Computed values

Compound	System	Theory	Remark	Adsorbate-induced VL shift vs. the surface before adsorption [eV]
fluorinated (001) surface of monoclinic HfO2 with a bridging F coverage of 7.6 nm⁻²	intact adsorbed MoF6, 0.95 nm⁻² coverage	r2SCAN on r2SCAN+rVV10 geometries	one of several forms of this termination; the surface is metastable, as it has a lower form; partly dissociated, with a bond stretched by over 18%; at best metastable, as a reacted form is lower	0.17
Si(100)-(2×1), with one F on each dimer atom	reacted AlEt3 (split into C4H10AlF (with F from the slab, on F) and C2H5 (on Si)), coverage 0.85 per nm²	r2SCAN on r2SCAN+rVV10 geometries	other products may be lower	-0.72